Formula	Space group	Case	Functional	Remark	Result
HfZrO4	P21	Si on O's site, an ordered alloy, on the 2a site with 2 Zr + 1 Hf + 1 O neighbours at a mean 2.21 Å, with the pure elements as reservoirs	DFT-HSE06	an unsure finite-size correction; not checked against measurements	defect formation enthalpy with the Fermi energy at midgap 5.18 eV; most stable charge state with the Fermi level at midgap 6 e; formation energy (charge +6, Fermi level at VBM) -12.06 eV
sellaite (magnesium fluoride)	-	O substitutional on F, with the pure elements as reservoirs	DFT-HSE06	not checked against measurements	defect formation enthalpy with the Fermi energy at midgap 3.96 eV; most stable charge state with the Fermi level at midgap 0.00 e; formation energy (charge +1, Fermi level at VBM) 2.60 eV; formation energy (charge 0, Fermi level at VBM) 3.96 eV; formation energy (charge -1, Fermi level at VBM) 9.14 eV
α-gallium(III) oxide	No. 167	Bi substitutional on Ga, with the pure elements as reservoirs	DFT-HSE06	not checked against measurements	defect formation enthalpy with the Fermi energy at midgap 4.24 eV; most stable charge state with the Fermi level at midgap 2 e; formation energy (charge +2, Fermi level at VBM) -0.39 eV; formation energy (charge 0, Fermi level at VBM) 4.40 eV
zinc blende Ge<sub>0.5</sub>Si<sub>0.5</sub>	-	Pd substitutional on Si, with the pure elements as reservoirs	rev-vdW-DF2 with HSE06 band edges	not checked against measurements	defect formation enthalpy with the Fermi energy at midgap 0.96 eV; most stable charge state with the Fermi level at midgap 0.00 e